DFT results

At the GGA-PBEsol level, Ca(Gd) (site 2 of 3) in monoclinic Gd2O3 [C2/m] (substitution level 1/12) shows a substitution energy of 3.20 eV. According to HSE06, P(Te) (4-fold site) in triclinic Sc3Te4 [P-1] (substitution level 1/20) (remark: doubtful: it includes the strain energy of another functional's geometry) has a substitution energy of 0.23 eV. At the r²SCAN level, Al(B) in tetragonal Ir2BaBP [I4mm] (substitution level 1/5) shows a substitution energy of -0.31 eV. According to r²SCAN, Cl(S) (4-fold site) in monoclinic MnSc2S4 [C2/m] (substitution level 1/16) has a substitution energy of 0.02 eV. According to MS1, Ta(Ti) (14-fold site) in tetragonal RuTi3 [P4/mmm] (substitution level 1/24) (remark: doubtful: it includes the strain energy of another functional's geometry) has a substitution energy of -0.03 eV. According to GGA-PBEsol, Cl substituting for Te in Pd6SnTe2 [P31m] (1 in 12) has a substitution energy of 0.77 eV. At the LDA level, S substituting for O (2-fold site) in CaGa2As2O7 [R32] (1 in 21) (remark: doubtful: it includes the strain energy of another functional's geometry) shows a substitution energy of 2.77 eV. According to r²SCAN, Te(As) (site 1 of 3) in monoclinic Ga4In2As5Sb [C2] (substitution level 1/10) (remark: doubtful) has a substitution energy of 0.70 eV.